According to transition-state theory on optB88-vdW//r2SCAN+rVV10 (no better than guessing on published processes), the initial uptake of MoO2Cl2 after the inhibitor pivalic acid (100 Pa; a full layer wherever it stays) on clean molybdenum (110) versus OH-terminated amorphous SiO2 (4.1 OH/nm²) (precursor partial pressure 10 Pa) (remark: r2SCAN+rVV10 missed its lab check on sticking probabilities; first steps on ideal surfaces, not a film's selectivity; one patch of a glass that a learned potential made; the limits are for a further step that takes 1 s or no time; the slab has a lower form; this approach missed its lab check on selectivity) has a lower limit of log10 r_uptake(Mo(110)) − log10 r_uptake(SiO2) at 250 °C of -0.5 and an upper limit of log10 of the uptake rate on Mo(110) over that on SiO2 at 250 °C of 4.3.